Calculated properties

| Compound | Symmetry | Method | g(EF) [per eV per atom] |
|---|---|---|---|
| Tl₂Te₂Se₃ | C2/m, #12 | r2SCAN+rVV10 | 0.30 |